HSE06@PBE run on 8H-ZnS in P63mc finished: calculated band gap = 3.15 eV [experimental value: band gap = 3.83 eV (8H)]
PBE run on Ru3Ni in P-6m2, No. 187, +3% biaxial strain in the (0001) plane, other dimensions held finished: calculated band gap = 0.00 eV
B3LYP run on AlSb, -1.5% uniaxial strain along [001] finished: calculated band gap = 2.33 eV [experimental value: unstrained AlSb (F-43m): band gap = 1.6 eV (300 K)]
HSE06@PBE run on 2H-SnS2, -1.6% biaxial strain in the (0001) plane finished: calculated band gap = 2.15 eV [experimental value: unstrained SnS2 (hexagonal, P-3m1): band gap = 2.3 eV]
PBE run on Ba3Sn3SiGe2 in R32, No. 155 finished: calculated band gap = 0.00 eV
PBEsol run on Fe6CoPt in P4/mmm, No. 123, -0.8% biaxial strain in the (100) plane finished: calculated band gap = 0.00 eV
PBEsol run on Al3P2As in Imm2, No. 44, -0.75% uniaxial strain along [001] finished: calculated band gap = 1.32 eV
HSE06@PBE run on SiC7 in P-43m, No. 215, +2% biaxial strain in the (001) plane, other dimensions held finished: calculated band gap = 3.34 eV
HSE06 run on Hf3TiSe8, 2D sheet, +1% uniaxial strain in its plane, at right angles to a shortest lattice vector, other dimensions held finished: calculated band gap = 0.98 eV
PBE run on HfTi2O6 in C222, No. 21 finished: calculated band gap = 3.68 eV
HSE06@PBE run on Na7LiB4O10 in P1, No. 1, +2% biaxial strain in the (001) plane finished: calculated band gap = 5.30 eV
rev-vdW-DF2 run on Mo2SeTe3 in P3m1, No. 156, +1.6% uniaxial strain along [0001] finished: calculated band gap = 0.65 eV